[DFT (r2SCAN)] Ag2ZnSiSSe3 (Cm), +2.4% biaxial strain in the (001) plane: mean electron effective mass = 0.15 electron masses
[DFT (LDA)] ordered ZnSe₀.₂Te₀.₈ (Cm), uniaxial [001] strain of +2%: mean electron effective mass = 0.08 electron masses
[hybrid DFT (HSE06)] SnCdAg₂Se₂Te₂ (C2): mean electron effective mass = 0.08 electron masses
[GAM] ordered MgP₀.₅As₁.₅ (Cmc2₁): mean electron effective mass = 0.60 electron masses
[rev-vdW-DF2] As2OS2 (C2/m): mean electron effective mass = 0.43 electron masses
[SCAN] AgLaKFrCl₆ (F4̄3m): mean electron effective mass = 0.50 electron masses
[vdW-DF3-opt2] As₄GeS₈ (F4̄3m) (remark: doubtful): mean electron effective mass = 0.26 electron masses
[DFT (PBEsol)] TiMgGe₂O₇ (C2) (remark: doubtful): mean electron effective mass = 2.04 electron masses
[rev-vdW-DF2] PSeCl (P21/m): mean electron effective mass = 0.51 electron masses
[rVV10] CSe₂ (Pbcn) (remark: doubtful): mean electron effective mass = 0.97 electron masses
[DFT (PBEsol)] InSiO3 (P-31m), on the lattice of InGeO3: mean electron effective mass = 0.24 electron masses
[DFT (PBEsol)] SnCaTeO₆ (P312): mean electron effective mass = 0.41 electron masses
[DFT (PBEsol)] AlIn₂PAs₂ (Pm): mean electron effective mass = 0.04 electron masses
[DFT (r2SCAN)] Sr₄PBiSe (I4mm): mean electron effective mass = 0.12 electron masses
[rVV10] C₁₄H₁₂O₈S₄ (P1̄), uniaxial [001] strain of -0.5% (remark: doubtful: the cell isn't fully relaxed): mean electron effective mass = 3.12 electron masses
[mTASK] Y4C3 (I-43d), at 4.5 GPa: mean electron effective mass = 0.21 electron masses
[vdW-DF2] AgSr₂LiO₄ (P4/mmm): mean electron effective mass = 1.01 electron masses
[DFT (r2SCAN)] ordered Mg₀.₅Zn₀.₅PbTe₂ (Pmm2): mean electron effective mass = 0.30 electron masses
[DFT (PBEsol)] CsHgSbCl6 (P312): mean electron effective mass = 1.17 electron masses
[DFT (LDA)] C₁₆H₁₂O₂Se₉ (P1̄) (remark: doubtful): mean electron effective mass = 6.31 electron masses
[DFT (PBEsol)] perovskite NiKF₃ (Pm3̄m), under biaxial strain of +1.5% in the (001) plane: mean electron effective mass = 2.28 electron masses
[rev-vdW-DF2] RhTeCl (C2/m) (remark: doubtful): mean electron effective mass = 0.44 electron masses
[MVS] AlInZn₃Se₆ (R3), under biaxial strain of +3% in the (0001) plane: mean electron effective mass = 0.20 electron masses
[r2SCAN+D3(BJ)] TeI₄ (I4₁/amd), under biaxial strain of -2.4% in the (001) plane: mean electron effective mass = 1.00 electron masses